DFT results

Q: What does a mean-field microkinetic model on r2SCAN+rVV10//rev-vdW-DF2 (worse than guessing on published processes) give for the MoH2Cp2/purge/O2/purge/H2/purge recipe for thermal ALD of Mo on Mo(321) (doses: 10 Pa for 2 s then 100 Pa for 10 s then 100 Pa for 10 s, with 5 s purges) (remark: this model missed its lab check; every site acts as a step edge in the model; the precursor already loosens a ligand as it lands; the model has no sink for the precursor's carbon, so any that stays limits growth; no sign that the precursor is stable; saturation is unsure, as dense layers rebuild the surface)?
A: The top of the ALD temperature window over a 50 to 400 °C sweep is 400 °C.

Q: What does a mean-field microkinetic model on rev-vdW-DF2 (worse than guessing on published processes) give for thermal ALD of ruthenium films on Ru(0001) from RuF5, with B2H6 as the second reactant (doses: 10 Pa for 2 s then 100 Pa for 10 s, with 5 s purges) (remark: this model missed its lab check; the film may be impure; by-products leave only because the model's crowding weakens their binding)?
A: The top of the ALD temperature window over a 50 to 400 °C sweep is 400 °C.

Task: estimate the a mean-field microkinetic model on r2SCAN+rVV10//rev-vdW-DF2 (worse than guessing on published processes) result for thermal atomic layer deposition of Rh on the (211) face of rhodium from (η5-cyclopentadienyl)bis(η2-ethene)rhodium and then N2H4 (doses: 10 Pa for 2 s then 100 Pa for 10 s, with 5 s purges) (remark: this model missed its lab check; every site acts as a step edge in the model; the precursor already loosens a ligand as it lands; the model has no sink for the precursor's carbon, so any that stays limits growth; no sign that the precursor is stable; the slab's lower magnetic state isn't used).
Answer: top of the ALD temperature window over a 50 to 400 °C sweep 400 °C

Q: What does a mean-field microkinetic model on rev-vdW-DF2 (worse than guessing on published processes) give for thermal ALD-Ir on Ir(211) (precursor Ir(MeCp)(cod), first reactant O3, second reactant H2) (doses: 10 Pa for 2 s then 100 Pa for 10 s then 100 Pa for 10 s, with 5 s purges, cod: 1,5-cyclooctadiene) (remark: this model missed its lab check; every site acts as a step edge in the model; the precursor already loosens a ligand as it lands; the model has no sink for the precursor's carbon, so any that stays limits growth; no sign that the precursor is stable; rests on which adsorbates are assumed to crowd each other; the precursor may go on decomposing, so the real window may end far lower; the film may be impure; by-products leave only because the model's crowding weakens their binding; near this end, the outcome rests on a by-product's vapour pressure, which is very unsure; near this end, etching may be this functional's error)?
A: The top of the ALD temperature window over a 50 to 400 °C sweep is 375 °C.

Task: estimate the a mean-field microkinetic model on rev-vdW-DF2 (worse than guessing on published processes) result for thermal ALD of RhSi on Si-terminated MnP-type RhSi(011) (axes b < a < c) from [RhCl(CO)2]2, then Si2H6 (doses: 10 Pa for 2 s then 100 Pa for 10 s, with 5 s purges) (remark: this model missed its lab check; growth from the precursor alone may be false; the model has no sink for the precursor's carbon, so any that stays limits growth; no sign that the precursor is stable; some by-products' volatility is assumed; saturation is unsure, as dense layers rebuild the surface; rests on which adsorbates are assumed to crowd each other; a dose's limit may be the assumed depth at some temperatures).
Answer: top of the ALD temperature window over a 50 to 400 °C sweep 350 °C